First-principles data

Q: What does LAK give for HfSnO₄ in Cmmm (remark: doubtful: it includes the strain energy of another functional's geometry)?
A: The E − E(R3̄m) is -200.4 meV per atom.

Task: estimate the EAM (force field) result for Ag₄CuAl₅ in P6̄m2 (sheared by +3.38% between the [112̄0] and [0001] axes) (remark: doubtful: it relaxed to a cell whose proportions differ from the given one's by over 8%).
Answer: strain energy 1.251 meV per atom and τ 0.708 GPa

Task: estimate the DFT-LDA result for GeSi5N8 in Pm.
Answer: harmonic mean of the directional hole effective masses 1.066 m₀

Task: estimate the PET-OMAD-S (machine-learned potential) result for In₂AlAs₂Sb in Imm2.
Answer: θD^el 243.2 K

Task: estimate the DFT-LDA result for a two-dimensional structure of Sb₂Ge₃O₉ (+1.5% in-plane uniaxial strain perpendicular to the shortest lattice vector, other dimensions fixed).
Answer: strain energy 0.450 meV per atom and uniaxial stress as force per unit width (positive for tension) 0.297 N/m

Q: What does r2SCAN meta-GGA give for CsSnClIBr in P4/mmm?
A: The harmonic mean of the directional hole effective masses is 0.048 m₀.

Task: estimate the DFT (PBEsol) result for WMo₂N₃ in P3̄m1 (+0.8% (0001) biaxial strain).
Answer: electronic density of states near the Fermi level (within about 0.4 eV) 0.463 states/eV per atom, strain energy 2.529 meV per atom and average in-plane stress (tensile positive) 5.671 GPa

Q: What does PBE+U give for La₂PbHfO₆ in R3̄?
A: The average volume per atom is 16.7 A^3/atom.

When MgTiO3 (geikielite, R-3) is measured, the band gap is 3.7 eV.
Task: estimate the rVV10 result for MgTiO3 in I4/mcm.
Answer: calculated band gap Eg 2.04 eV

Q: What does MACE-MPA-0 (machine-learned potential) give for Mg2NbO4 in Imma?
A: The polycrystalline shear modulus in the Voigt-Reuss-Hill approximation is 62.44 GPa and the Young's modulus (Voigt–Reuss–Hill average) is 164.2 GPa.

Task: estimate the DFT (PBEsol) result for inverse perovskite Ba₃PbO (-2.4% (001) biaxial strain).
Answer: theoretical density 6.791 g/cc, mean NN distance 2.894 Å, minimum first-shell distance around Pb 3.752 Å, distance from Pb to its farthest first-shell neighbor 3.827 Å and out-of-plane strain normal to (001) 1.434 %

Q: What does PET-OMat-S+D3(BJ) (machine-learned potential) give for Hg₆SSe₃Te₂ in P3m1?
A: The average volume per atom is 30.8 A^3/atom.